Simulation summary

Compound & Symmetry & Case & Method & Surface energy σ [J m-2] \\
\hline
Mg-Cd compound Mg17Cd12 & I-43m, No. 217 & (411) slab & r²SCAN & 0.62 \\
KZn4Ga & P-6m2 & (10-10) surface & r2SCAN+rVV10 & 0.67 \\
(11-2)-oriented SrHf(AsO4)2 surface & C2/m, No. 12 & - & r²SCAN & 0.68 \\
Ti-Ta-Al compound TiTaAl2 & I4/mmm, No. 139 & (213) slab & r²SCAN & 2.22 \\